{"compound": "C12H8BrClN2O4", "space_group": "P-1", "method": "r2SCAN+rVV10", "volume [Å³/atom]": 11.2}
{"compound": "tetragonal SbSn₂", "space_group": "I4/mmm", "method": "r2SCAN+rVV10", "volume [Å³/atom]": 27.1}
{"compound": "Rb2CoMnBr6", "space_group": "P-1", "method": "r2SCAN+U+rVV10", "volume [Å³/atom]": 28.8}
{"compound": "ZrPd12In3", "space_group": "P4/mmm", "method": "r2SCAN meta-GGA", "volume [Å³/atom]": 16.0}